{"formula": "amorphous gallium zinc oxide with an atomic Ga:Zn ratio of 1:2", "case": "O atom (bonded to 4 Zn; 3.73 Å from the defect) at an O vacancy holding one H (charge -1; as H on metal; the missing O was bonded to 2 Ga and 1 Zn; nearest metals Zn at 1.6 Å, Ga at 1.8 Å, Zn at 3.0 Å, Ga at 3.2 Å and Zn at 3.3 Å)", "xc": "LAK on r2SCAN geometries", "remark": "such values missed their lab check; a learned potential made the glass; metals trap two of the electrons, and in HSE06 such forms are almost never as stable as charge +1", "quadrupole coupling C_Q of ¹⁷O [MHz]": -1.71}
{"formula": "a-InGaZnO₄ (cooling rate 270 K/ps)", "case": "O atom (bonded to 4 Zn; 2.61 Å from the defect) at an O vacancy holding one H (charge -1; as H on metal; the missing O was bonded to 2 In and 1 Ga; nearest metals Zn at 1.7 Å, In at 2.0 Å, In at 2.5 Å, Zn at 3.0 Å and Ga at 3.5 Å)", "xc": "HSE06 on r2SCAN geometries", "remark": "such values missed their lab check; a learned potential made the glass; it may ionize in a larger cell; metals trap two of the electrons, and in HSE06 such forms are almost never as stable as charge +1", "quadrupole coupling C_Q of ¹⁷O [MHz]": -2.71}
{"formula": "In₂O₃ (amorphous)", "case": "O atom (bonded to 3 In; 3.38 Å from the defect) at an O vacancy (charge 0; the missing O was bonded to 4 In; nearest metals In at 1.6 Å, In at 1.8 Å, In at 2.4 Å, In at 2.5 Å and In at 3.7 Å)", "xc": "LAK on r2SCAN geometries", "remark": "such values missed their lab check; a learned potential made the glass", "quadrupole coupling C_Q of ¹⁷O [MHz]": 4.57}
{"formula": "amorphous In-Ga-Zn-O (In:Ga:Zn = 2:1:1)", "case": "O atom (bonded to 1 Ga and 2 Zn at 1.81 to 1.91 Å), defect-free, melt-quenched sample 7", "xc": "r2SCAN", "remark": "such values missed their lab check; a learned potential made the glass", "quadrupole coupling C_Q of ¹⁷O [MHz]": 4.74, "field-gradient asymmetry η": 0.44}
{"formula": "amorphous gallium zinc oxide with an atomic Ga:Zn ratio of 1:5", "case": "O atom (bonded to 1 Ga and 2 Zn; 2.80 Å from the defect) at interstitial H (charge -1; as H on metal; nearest metals Zn at 1.7 Å, Zn at 1.8 Å, Zn at 2.6 Å, Zn at 3.3 Å and Zn at 3.3 Å)", "xc": "r2SCAN", "remark": "such values missed their lab check; a learned potential made the glass; usually not the lowest form at this charge", "quadrupole coupling C_Q of ¹⁷O [MHz]": 4.24, "field-gradient asymmetry η": 0.86}
{"formula": "amorphous indium zinc oxide with an atomic In:Zn ratio of 1:1", "case": "O atom (bonded to 4 In; 2.52 Å from the defect) at an O vacancy (charge +2; the missing O was bonded to 4 In; nearest metals In at 2.3 Å, In at 2.3 Å, In at 2.3 Å, In at 2.5 Å and In at 3.3 Å)", "xc": "HSE06 on r2SCAN geometries", "remark": "such values missed their lab check; a learned potential made the glass; the structure isn't a minimum in HSE06; includes a lasting rearrangement of the glass", "quadrupole coupling C_Q of ¹⁷O [MHz]": 2.30}
{"formula": "amorphous In-Ga-Zn oxide (In:Ga:Zn = 1:2:1)", "case": "O atom (of a hydroxyl; neighbours Ga at 1.85 Å (which has 4 O), Zn at 1.95 Å (4 O); H at 1.008 Å; 1.01 Å from the defect) at interstitial H (charge -1; as a hydroxyl; nearest metals Zn at 2.4 Å, Ga at 2.5 Å, Zn at 2.6 Å, Ga at 2.7 Å and Zn at 2.7 Å)", "xc": "HSE06 on r2SCAN geometries", "remark": "such values missed their lab check; a learned potential made the glass; it may ionize in a larger cell; metals trap two of the electrons, and in HSE06 such forms are almost never as stable as charge +1", "quadrupole coupling C_Q of ¹⁷O [MHz]": 5.52, "field-gradient asymmetry η": 0.60}
{"formula": "amorphous In-Ga-Zn-O (In:Ga:Zn = 1:3:2)", "case": "O atom (bonded to 1 In and 2 Ga; 3.96 Å from the defect) at an O vacancy holding one H (charge +1; as H on metal; the missing O was bonded to 3 Ga; nearest metals Ga at 1.7 Å, Ga at 1.9 Å, Ga at 2.0 Å, Zn at 3.5 Å and Zn at 3.5 Å)", "xc": "r2SCAN", "remark": "such values missed their lab check; a learned potential made the glass", "quadrupole coupling C_Q of ¹⁷O [MHz]": 5.51, "field-gradient asymmetry η": 0.18}
{"formula": "amorphous In-Ga-Zn-O (In:Ga:Zn = 5:1:6)", "case": "O atom (bonded to 4 In; 3.10 Å from the defect) at interstitial H (charge +1; as a hydroxyl; nearest metals Zn at 2.4 Å, Zn at 2.4 Å, In at 2.5 Å, Zn at 2.8 Å and In at 2.9 Å)", "xc": "LAK on r2SCAN geometries", "remark": "such values missed their lab check; a learned potential made the glass", "quadrupole coupling C_Q of ¹⁷O [MHz]": 3.71}
{"formula": "amorphous gallium zinc oxide with an atomic Ga:Zn ratio of 1:1", "case": "O atom (bonded to 2 Ga and 2 Zn; 2.74 Å from the defect) at interstitial H (charge -1; as a hydroxyl; nearest metals Ga at 2.4 Å, Ga at 2.5 Å, Zn at 2.5 Å, Ga at 2.7 Å and Ga at 2.9 Å)", "xc": "HSE06 on r2SCAN geometries", "remark": "such values missed their lab check; a learned potential made the glass; metals trap two of the electrons, and in HSE06 such forms are almost never as stable as charge +1; includes a lasting rearrangement of the glass", "quadrupole coupling C_Q of ¹⁷O [MHz]": -3.06}
{"formula": "amorphous In-Ga-Zn-O (In:Ga:Zn = 3:1:2)", "case": "O atom (bonded to 1 In and 2 Ga; 2.91 Å from the defect) at an O vacancy (charge +2; the missing O was bonded to 1 In, 1 Ga and 2 Zn; nearest metals Zn at 2.3 Å, In at 2.7 Å, Zn at 2.7 Å, Ga at 2.9 Å and Ga at 3.3 Å)", "xc": "HSE06 on r2SCAN geometries", "remark": "such values missed their lab check; a learned potential made the glass", "quadrupole coupling C_Q of ¹⁷O [MHz]": 5.11}
{"formula": "amorphous In-Ga-Zn-O (In:Ga:Zn = 3:1:1)", "case": "O atom (bonded to 1 In and 2 Ga; 3.75 Å from the defect) at an O vacancy holding one H (charge +1; as H on metal; the missing O was bonded to 2 In and 1 Zn; nearest metals In at 1.8 Å, Zn at 1.9 Å, In at 2.1 Å, In at 3.3 Å and Zn at 3.4 Å)", "xc": "LAK on r2SCAN geometries", "remark": "such values missed their lab check; a learned potential made the glass; includes a lasting rearrangement of the glass", "quadrupole coupling C_Q of ¹⁷O [MHz]": 2.85}
{"formula": "amorphous In-Ga-Zn-O (In:Ga:Zn = 1:3:6)", "case": "O atom (bonded to 1 Ga and 2 Zn; 3.73 Å from the defect) at interstitial H (charge -1; as a hydroxyl; nearest metals Zn at 2.5 Å, Zn at 2.5 Å, Zn at 2.6 Å, Zn at 2.8 Å and Zn at 3.0 Å)", "xc": "HSE06 on r2SCAN geometries", "remark": "such values missed their lab check; a learned potential made the glass; it may ionize in a larger cell; metals trap two of the electrons, and in HSE06 such forms are almost never as stable as charge +1", "quadrupole coupling C_Q of ¹⁷O [MHz]": 5.46}
{"formula": "amorphous indium zinc oxide with an atomic In:Zn ratio of 5:1", "case": "O atom (bonded to 3 In and 1 Zn at 2.07 to 2.26 Å), defect-free, melt-quenched sample 1", "xc": "LAK on r2SCAN geometries", "remark": "such values missed their lab check; a learned potential made the glass", "quadrupole coupling C_Q of ¹⁷O [MHz]": 2.77}
{"formula": "amorphous In-Ga-Zn-O (In:Ga:Zn = 5:1:3)", "case": "O atom (bonded to 4 Zn at 1.94 to 2.03 Å), defect-free, melt-quenched sample 3", "xc": "r2SCAN with semicore states", "remark": "such values missed their lab check; a learned potential made the glass", "quadrupole coupling C_Q of ¹⁷O [MHz]": 3.19}
{"formula": "amorphous In-Ga-Zn-O (In:Ga:Zn = 4:1:1)", "case": "O atom (bonded to 2 In and 1 Ga; 3.62 Å from the defect) at interstitial H (charge -1; as H on metal; nearest metals Zn at 1.8 Å, In at 1.8 Å, In at 2.8 Å, Ga at 2.9 Å and In at 3.0 Å)", "xc": "r2SCAN", "remark": "such values missed their lab check; a learned potential made the glass; usually not the lowest form at this charge", "quadrupole coupling C_Q of ¹⁷O [MHz]": 5.07, "field-gradient asymmetry η": 0.58}